Calculated properties

r²SCAN predicts that a Zn atom (neighbours O at 1.88, 1.96, 2.00 and 2.00 Å; nearest metal In at 3.07 Å; 2.68 Å from the defect) at interstitial H (charge 0; as H on metal; nearest metals Zn at 1.8 Å, Ga at 2.0 Å, Zn at 2.7 Å, In at 3.1 Å and Ga at 3.1 Å) in a-InGaZnO₄ (cooling rate 270 K/ps) (remark: a learned potential made the glass; the structure isn't a minimum in HSE06; the isotropic part lacks core polarization; this form is never the stable one in HSE06) has a ⁶⁷Zn isotropic hf coupling of -7.5 MHz, a principal ⁶⁷Zn hyperfine coupling constant of smallest magnitude of -7.3 MHz, a principal ⁶⁷Zn hyperfine coupling constant of intermediate magnitude of -7.4 MHz and a ⁶⁷Zn hyperfine principal value (largest in magnitude) of -7.8 MHz. HSE06 on r2SCAN geometries predicts that a Zn atom (neighbours O at 1.92, 1.95, 2.07 and 2.12 Å; H at 1.79 Å; nearest metal In at 3.12 Å; 1.79 Å from the defect) at interstitial H (charge 0; as H on metal; nearest metals Zn at 1.7 Å, Zn at 1.8 Å, Zn at 3.0 Å, In at 3.6 Å and In at 3.7 Å) in amorphous multicomponent oxide with In, Ga and Zn cations in a mole ratio of 3:1:2 (remark: a learned potential made the glass; the structure isn't a minimum in HSE06; the isotropic part lacks core polarization; this form is never the stable one in HSE06) has a ⁶⁷Zn isotropic hf coupling of -94.0 MHz, a principal ⁶⁷Zn hyperfine coupling constant of smallest magnitude of -76.0 MHz, a principal ⁶⁷Zn hyperfine coupling constant of intermediate magnitude of -93.0 MHz and a ⁶⁷Zn hyperfine principal value (largest in magnitude) of -114 MHz. r²SCAN gives a Zn atom (neighbours O at 1.90, 1.94, 2.02 and 2.04 Å; nearest metal Ga at 2.88 Å; 4.12 Å from the defect) at interstitial H (charge 0; as H on metal; nearest metals Zn at 1.7 Å, In at 2.3 Å, Zn at 2.5 Å, Ga at 2.6 Å and Ga at 3.2 Å) in amorphous In-Ga-Zn oxide (In:Ga:Zn = 1:3:6) (remark: a learned potential made the glass; the structure isn't a minimum in HSE06; the isotropic part lacks core polarization; this form is never the stable one in HSE06) a ⁶⁷Zn isotropic hf coupling of 1.1 MHz, a principal ⁶⁷Zn hyperfine coupling constant of smallest magnitude of 0.0 MHz, a principal ⁶⁷Zn hyperfine coupling constant of intermediate magnitude of -3.5 MHz and a ⁶⁷Zn hyperfine principal value (largest in magnitude) of 6.7 MHz. r²SCAN gives a Zn atom (neighbours O at 1.93, 1.95, 1.98 and 2.16 Å; H at 1.85 Å; nearest metal Zn at 2.77 Å; 1.85 Å from the defect) at interstitial H (charge 0; as H on metal; nearest metals Zn at 1.9 Å, Zn at 1.9 Å, Zn at 2.8 Å, Ga at 2.9 Å and Ga at 3.4 Å) in a-GaZnO (Ga:Zn = 1:2) (remark: a learned potential made the glass; the structure isn't a minimum in HSE06; the isotropic part lacks core polarization; this form is never the stable one in HSE06) a ⁶⁷Zn isotropic hf coupling of -48.0 MHz, a principal ⁶⁷Zn hyperfine coupling constant of smallest magnitude of -35.0 MHz, a principal ⁶⁷Zn hyperfine coupling constant of intermediate magnitude of -47.6 MHz and a ⁶⁷Zn hyperfine principal value (largest in magnitude) of -61.5 MHz. HSE06 on r2SCAN geometries predicts that a Zn atom (neighbours O at 1.88, 1.98, 1.99 and 2.05 Å; nearest metal Zn at 2.83 Å; 4.65 Å from the defect) at an O vacancy (charge +1; the missing O was bonded to 1 Ga and 3 Zn; nearest metals Zn at 1.6 Å, Zn at 1.7 Å, Zn at 2.4 Å, Ga at 3.1 Å and Ga at 3.3 Å) in a-GaZnO (Ga:Zn = 1:1) (remark: not checked against measurements; a learned potential made the glass; the isotropic part lacks core polarization; this form is never the stable one in HSE06) has a ⁶⁷Zn isotropic hf coupling of 9.1 MHz, a principal ⁶⁷Zn hyperfine coupling constant of smallest magnitude of 8.6 MHz, a principal ⁶⁷Zn hyperfine coupling constant of intermediate magnitude of 8.9 MHz and a ⁶⁷Zn hyperfine principal value (largest in magnitude) of 9.9 MHz. HSE06 on r2SCAN geometries predicts that a Zn atom (neighbours O at 1.94, 1.94 and 2.02 Å; nearest metal Zn at 2.72 Å; 1.81 Å from the defect) with the most spin in its sphere at an O vacancy (charge +1; the missing O was bonded to 4 Zn; nearest metals Zn at 1.8 Å, Zn at 2.0 Å, Zn at 2.2 Å, Zn at 2.7 Å and Zn at 3.6 Å) in a-GaZnO (Ga:Zn = 1:5) (remark: not checked against measurements; a learned potential made the glass; the isotropic part lacks core polarization; this form is never the stable one in HSE06) has a ⁶⁷Zn isotropic hf coupling of 224 MHz, a principal ⁶⁷Zn hyperfine coupling constant of smallest magnitude of 212 MHz, a principal ⁶⁷Zn hyperfine coupling constant of intermediate magnitude of 215 MHz and a ⁶⁷Zn hyperfine principal value (largest in magnitude) of 244 MHz. LAK on r2SCAN geometries predicts that a Zn atom (neighbours O at 1.90, 1.90 and 1.90 Å; H at 1.82 Å; nearest metal Zn at 3.02 Å; 1.82 Å from the defect) at interstitial H (charge 0; as H on metal; nearest metals Zn at 1.7 Å, Zn at 1.8 Å, In at 2.9 Å, In at 3.3 Å and In at 3.5 Å) in amorphous In-Ga-Zn oxide (In:Ga:Zn = 2:1:2) (remark: a learned potential made the glass; the structure isn't a minimum in HSE06; the isotropic part lacks core polarization; this form is never the stable one in HSE06) has a ⁶⁷Zn isotropic hf coupling of -21.8 MHz, a principal ⁶⁷Zn hyperfine coupling constant of smallest magnitude of -6.8 MHz, a principal ⁶⁷Zn hyperfine coupling constant of intermediate magnitude of -27.4 MHz and a ⁶⁷Zn hyperfine principal value (largest in magnitude) of -31.1 MHz. LAK on r2SCAN geometries predicts that a Zn atom (neighbours O at 1.93, 1.94 and 2.03 Å; nearest metal Ga at 2.64 Å; 3.05 Å from the defect) at an O vacancy holding one H (charge 0; as H on metal; the missing O was bonded to 2 Ga and 1 Zn; nearest metals Ga at 1.9 Å, Ga at 2.0 Å, Zn at 2.1 Å, Ga at 2.6 Å and Zn at 3.1 Å) in amorphous Ga-Zn oxide (Ga:Zn = 2:1) (remark: not checked against measurements; a learned potential made the glass; the isotropic part lacks core polarization; this form is never the stable one in HSE06) has a ⁶⁷Zn isotropic hf coupling of 172 MHz, a principal ⁶⁷Zn hyperfine coupling constant of smallest magnitude of 160 MHz, a principal ⁶⁷Zn hyperfine coupling constant of intermediate magnitude of 164 MHz and a ⁶⁷Zn hyperfine principal value (largest in magnitude) of 192 MHz. LAK on r2SCAN geometries gives a Zn atom (neighbours O at 1.91, 1.91 and 1.92 Å; H at 1.80 Å; nearest metal Zn at 2.84 Å; 1.8 Å from the defect) at an O vacancy holding two H (charge +1; as two H on metals; the missing O was bonded to 1 In and 3 Zn; nearest metals In at 1.9 Å, Zn at 2.1 Å, Zn at 2.2 Å, Zn at 2.4 Å and In at 3.3 Å) in amorphous In-Zn oxide (In:Zn = 1:3) (remark: a learned potential made the glass; the structure isn't a minimum in HSE06; the isotropic part lacks core polarization; this form is never the stable one in HSE06) a ⁶⁷Zn isotropic hf coupling of -32.0 MHz, a principal ⁶⁷Zn hyperfine coupling constant of smallest magnitude of -18.6 MHz, a principal ⁶⁷Zn hyperfine coupling constant of intermediate magnitude of -34.2 MHz and a ⁶⁷Zn hyperfine principal value (largest in magnitude) of -43.3 MHz. HSE06 on r2SCAN geometries gives a Zn atom (neighbours O at 1.92, 1.97, 2.00 and 2.18 Å; H at 1.72 Å; nearest metal Zn at 2.95 Å; 1.72 Å from the defect) at interstitial H (charge 0; as H on metal; nearest metals Zn at 1.7 Å, Zn at 1.8 Å, In at 2.4 Å, Zn at 3.2 Å and In at 3.3 Å) in a-InZnO (In:Zn = 1:1) (remark: a learned potential made the glass; the structure isn't a minimum in HSE06; the isotropic part lacks core polarization; this form is never the stable one in HSE06) a ⁶⁷Zn isotropic hf coupling of -49.9 MHz, a principal ⁶⁷Zn hyperfine coupling constant of smallest magnitude of -37.8 MHz, a principal ⁶⁷Zn hyperfine coupling constant of intermediate magnitude of -45.2 MHz and a ⁶⁷Zn hyperfine principal value (largest in magnitude) of -66.6 MHz. HSE06 on r2SCAN geometries gives a Zn atom (neighbours O at 1.91, 1.96, 2.01 and 2.02 Å; nearest metal In at 2.86 Å; 4.79 Å from the defect) at an O vacancy (charge +1; the missing O was bonded to 4 Zn; nearest metals Zn at 1.8 Å, Zn at 2.1 Å, Zn at 2.3 Å, Zn at 2.6 Å and Zn at 3.6 Å) in amorphous In-Zn oxide (In:Zn = 1:5) (remark: not checked against measurements; a learned potential made the glass; it may ionize in a larger cell; the isotropic part lacks core polarization; this form is never the stable one in HSE06) a ⁶⁷Zn isotropic hf coupling of 15.4 MHz, a principal ⁶⁷Zn hyperfine coupling constant of smallest magnitude of 14.5 MHz, a principal ⁶⁷Zn hyperfine coupling constant of intermediate magnitude of 14.7 MHz and a ⁶⁷Zn hyperfine principal value (largest in magnitude) of 16.9 MHz. r²SCAN predicts that a Zn atom (neighbours O at 1.95, 1.99, 2.06 and 2.12 Å; nearest metal Zn at 2.86 Å; 2.29 Å from the defect) at interstitial H (charge 0; as H on metal; nearest metals Zn at 1.7 Å, Zn at 2.3 Å, In at 2.7 Å, Ga at 2.7 Å and Zn at 3.0 Å) in amorphous multicomponent oxide with In, Ga and Zn cations in a mole ratio of 1:1:2 (remark: a learned potential made the glass; the isotropic part lacks core polarization; this form is never the stable one in HSE06) has a ⁶⁷Zn isotropic hf coupling of -18.2 MHz, a principal ⁶⁷Zn hyperfine coupling constant of smallest magnitude of -16.9 MHz, a principal ⁶⁷Zn hyperfine coupling constant of intermediate magnitude of -18.6 MHz and a ⁶⁷Zn hyperfine principal value (largest in magnitude) of -19.0 MHz. LAK on r2SCAN geometries gives a Zn atom (neighbours O at 1.93, 2.01, 2.03, 2.11 and 2.38 Å; H at 1.89 Å; nearest metal Zn at 2.76 Å; 1.89 Å from the defect) at interstitial H (charge 0; as H on metal; nearest metals Zn at 1.8 Å, Zn at 1.9 Å, Zn at 2.4 Å, In at 2.6 Å and In at 2.9 Å) in a-InZnO (In:Zn = 2:1) (remark: a learned potential made the glass; the structure isn't a minimum in HSE06; the isotropic part lacks core polarization; this form is never the stable one in HSE06) a ⁶⁷Zn isotropic hf coupling of -32.1 MHz, a principal ⁶⁷Zn hyperfine coupling constant of smallest magnitude of -21.2 MHz, a principal ⁶⁷Zn hyperfine coupling constant of intermediate magnitude of -30.8 MHz and a ⁶⁷Zn hyperfine principal value (largest in magnitude) of -44.2 MHz. LAK on r2SCAN geometries predicts that a Zn atom (neighbours O at 1.90, 1.92 and 1.95 Å; H at 1.78 Å; nearest metal Zn at 2.76 Å; 1.78 Å from the defect) at interstitial H (charge 0; as H on metal; nearest metals Zn at 1.7 Å, Zn at 1.8 Å, In at 2.8 Å, Zn at 2.9 Å and Zn at 3.3 Å) in amorphous In-Zn oxide (In:Zn = 1:2) (remark: a learned potential made the glass; the structure isn't a minimum in HSE06; the isotropic part lacks core polarization; this form is never the stable one in HSE06) has a ⁶⁷Zn isotropic hf coupling of -28.8 MHz, a principal ⁶⁷Zn hyperfine coupling constant of smallest magnitude of -17.4 MHz, a principal ⁶⁷Zn hyperfine coupling constant of intermediate magnitude of -28.5 MHz and a ⁶⁷Zn hyperfine principal value (largest in magnitude) of -40.5 MHz. HSE06 on r2SCAN geometries predicts that the metal with the most spin at interstitial H (charge 0; with a neutral H atom or a hole on O) in amorphous multicomponent oxide with In, Ga and Zn cations in a mole ratio of 1:1:4 (remark: a learned potential made the glass; the isotropic part lacks core polarization; such forms are almost never the stable ones; most sites ionize in HSE06) has an isotropic ⁶⁷Zn hyperfine coupling (mean over 8 sites where that is Zn) of -52.0 MHz, an isotropic ⁶⁷Zn hyperfine coupling (lowest of 8 sites where that is Zn) of -74.0 MHz, an isotropic ⁶⁷Zn hyperfine coupling (highest of 8 sites where that is Zn) of 9.0 MHz and a scatter (1σ) of the isotropic ⁶⁷Zn hyperfine coupling (over 8 sites where that is Zn) of 28 MHz. r²SCAN gives a Zn atom (neighbours O at 1.92, 1.98 and 1.99 Å; H at 1.71 Å; nearest metal Zn at 3.01 Å; 1.71 Å from the defect) at an O vacancy holding two H (charge +1; as two H on metals; the missing O was bonded to 4 Zn; nearest metals Zn at 1.8 Å, Zn at 1.9 Å, Zn at 1.9 Å, Zn at 2.1 Å and Ga at 3.5 Å) in amorphous multicomponent oxide with In, Ga and Zn cations in a mole ratio of 5:1:6 (remark: a learned potential made the glass; the structure isn't a minimum in HSE06; the isotropic part lacks core polarization; this form is never the stable one in HSE06) a ⁶⁷Zn isotropic hf coupling of 17.2 MHz, a principal ⁶⁷Zn hyperfine coupling constant of smallest magnitude of 11.9 MHz, a principal ⁶⁷Zn hyperfine coupling constant of intermediate magnitude of 12.9 MHz and a ⁶⁷Zn hyperfine principal value (largest in magnitude) of 26.7 MHz. LAK on r2SCAN geometries predicts that a Zn atom (neighbours O at 1.87, 1.91 and 2.07 Å; nearest metal In at 2.93 Å; 2.19 Å from the defect) at an O vacancy (charge +1; the missing O was bonded to 2 In, 1 Ga and 1 Zn; nearest metals In at 2.1 Å, Zn at 2.2 Å, In at 2.4 Å, Ga at 3.0 Å and Zn at 3.1 Å) in amorphous In-Ga-Zn oxide (In:Ga:Zn = 1:3:2) (remark: not checked against measurements; a learned potential made the glass; the isotropic part lacks core polarization; this form is never the stable one in HSE06) has a ⁶⁷Zn isotropic hf coupling of 175 MHz, a principal ⁶⁷Zn hyperfine coupling constant of smallest magnitude of 165 MHz, a principal ⁶⁷Zn hyperfine coupling constant of intermediate magnitude of 168 MHz and a ⁶⁷Zn hyperfine principal value (largest in magnitude) of 192 MHz. LAK on r2SCAN geometries predicts that a Zn atom (neighbours O at 1.91, 1.93 and 1.94 Å; nearest metal Ga at 2.79 Å; 1.96 Å from the defect) at an O vacancy (charge +1; the missing O was bonded to 1 In, 2 Ga and 1 Zn; nearest metals Ga at 1.9 Å, Zn at 2.0 Å, In at 2.3 Å, Ga at 2.5 Å and Ga at 3.1 Å) in amorphous multicomponent oxide with In, Ga and Zn cations in a mole ratio of 1:2:1 (remark: not checked against measurements; a learned potential made the glass; the isotropic part lacks core polarization; this form is never the stable one in HSE06) has a ⁶⁷Zn isotropic hf coupling of 66.2 MHz, a principal ⁶⁷Zn hyperfine coupling constant of smallest magnitude of 56.7 MHz, a principal ⁶⁷Zn hyperfine coupling constant of intermediate magnitude of 57.5 MHz and a ⁶⁷Zn hyperfine principal value (largest in magnitude) of 84.4 MHz. HSE06 on r2SCAN geometries predicts that a Zn atom (neighbours O at 1.96, 2.00, 2.04 and 2.06 Å; nearest metal In at 2.77 Å; 1.62 Å from the defect) at an O vacancy (charge +1; the missing O was bonded to 2 In, 1 Ga and 1 Zn; nearest metals Zn at 1.6 Å, In at 1.9 Å, In at 2.4 Å, Ga at 2.6 Å and Ga at 3.7 Å) in amorphous In-Ga-Zn oxide (In:Ga:Zn = 2:3:1) (remark: not checked against measurements; a learned potential made the glass; it may ionize in a larger cell; the isotropic part lacks core polarization; this form is never the stable one in HSE06) has a ⁶⁷Zn isotropic hf coupling of 49.6 MHz, a principal ⁶⁷Zn hyperfine coupling constant of smallest magnitude of 44.8 MHz, a principal ⁶⁷Zn hyperfine coupling constant of intermediate magnitude of 47.0 MHz and a ⁶⁷Zn hyperfine principal value (largest in magnitude) of 57.0 MHz. HSE06 on r2SCAN geometries predicts that a Zn atom (neighbours O at 1.92, 2.00, 2.01 and 2.05 Å; nearest metal Ga at 2.99 Å; 2.05 Å from the defect) at an O vacancy holding one H (charge 0; as H on metal; the missing O was bonded to 1 Ga and 3 Zn; nearest metals Zn at 1.7 Å, Ga at 1.8 Å, Zn at 2.0 Å, In at 3.2 Å and Ga at 3.5 Å) in amorphous multicomponent oxide with In, Ga and Zn cations in a mole ratio of 3:2:1 (remark: not checked against measurements; a learned potential made the glass; the isotropic part lacks core polarization; this form is never the stable one in HSE06) has a ⁶⁷Zn isotropic hf coupling of -7.8 MHz, a principal ⁶⁷Zn hyperfine coupling constant of smallest magnitude of -7.0 MHz, a principal ⁶⁷Zn hyperfine coupling constant of intermediate magnitude of -7.5 MHz and a ⁶⁷Zn hyperfine principal value (largest in magnitude) of -9.0 MHz. LAK on r2SCAN geometries predicts that a Zn atom (neighbours O at 1.96, 1.97, 1.98 and 2.06 Å; H at 1.85 Å; nearest metal Ga at 2.96 Å; 1.85 Å from the defect) at an O vacancy holding one H (charge 0; as H on metal; the missing O was bonded to 2 Ga and 1 Zn; nearest metals Ga at 1.6 Å, Ga at 1.8 Å, Zn at 2.2 Å, Ga at 2.9 Å and Ga at 3.1 Å) in a-GaZnO (Ga:Zn = 5:1) (remark: not checked against measurements; a learned potential made the glass; it may ionize in a larger cell; the isotropic part lacks core polarization; this form is never the stable one in HSE06) has a ⁶⁷Zn isotropic hf coupling of 27.8 MHz, a principal ⁶⁷Zn hyperfine coupling constant of smallest magnitude of 25.1 MHz, a principal ⁶⁷Zn hyperfine coupling constant of intermediate magnitude of 26.1 MHz and a ⁶⁷Zn hyperfine principal value (largest in magnitude) of 32.3 MHz.